Computed values

When interstitial O in amorphous InGaZnO4 of low density (5.53 g/cm³) is calculated with HSE06 (relaxed in HSE06) (remark: a learned potential made the glass; not checked against measurements, and a related check on crystals missed), the spread (1σ) of the 0/-2 defect transition level over sites is 0.26 eV, the spread (1σ) of the 0/-1 defect transition level over sites is 0.43 eV, the spread (1σ) of the -1/-2 defect transition level over sites is 0.25 eV, the standard deviation of ε(0/-2) − E_VBM across sites is 0.33 eV, the standard deviation of ε(0/-1) − E_VBM across sites is 0.48 eV and the standard deviation of ε(-1/-2) − E_VBM across sites is 0.33 eV.